compound  space group  system  theory  remark  result
Fe6NO  R-3  -  DFT-PBEsol  -  magnetic moment 1.45 μ_B/atom
GaAl3BP5  R3m  +1% biaxial strain in (10-10), no Poisson relaxation  evGW0@r2SCAN  -  theoretical bandgap 2.00 eV
Mo2CrRuN4  P-3m1  -  HSE12s  -  theoretical bandgap 0.00 eV
ScSeS  P-1  -  DFT (r2SCAN)  -  E_f -1.73 eV atom⁻¹
HfZrTi6N8  Fmmm  shear strain of +4.5% between the [100] and [010] directions  GFN1-xTB (tight binding)  -  strain energy E_s 6.380 meV/atom; shear stress τ 4.791 GPa
Zr10NbW  P-1  -  PET-OMat-S (machine-learned potential)  -  cell volume per atom 22.1 Å3/atom
KBaHgSb  P4/nmm  -  DFT (r2SCAN)  -  strong optical absorption onset E_onset at 10 μm⁻¹ 1.356 eV; optical reflectivity at a wavelength of 589 nm 50.96 %; refractive index at a wavelength of 589 nm 4.027; refractive index at a wavelength of 193 nm 1.230; imaginary refractive index (193 nm) 1.703
zircon-type ScVO4  I41/amd  uniaxially strained by -1.2% along [001]  DFT (r2SCAN)  -  strong optical absorption onset E_onset at 10 μm⁻¹ 3.923 eV; optical reflectivity at a wavelength of 589 nm 16.82 %; refractive index at a wavelength of 589 nm 2.390; imaginary refractive index (589 nm) 0.000; refractive index at a wavelength of 193 nm 2.461; imaginary refractive index (193 nm) 1.389
Rb2VSeCl5  I4mm  -  DFT (r2SCAN)  doubtful  directional harmonic mean hole mass ⟨1/m_h*⟩⁻¹ 1.521 mₑ
BeCd5S4Te2  P3m1  -  MACE-MPA-0 (machine-learned potential)  -  E_f -0.55 eV atom⁻¹
GaBAs2  P-4m2  -  MACE-MPA-0 (machine-learned potential)  -  E_f 0.00 eV atom⁻¹
Zr5Ni2Rh  P-4m2  -  DFT (r2SCAN)  -  theoretical bandgap 0.00 eV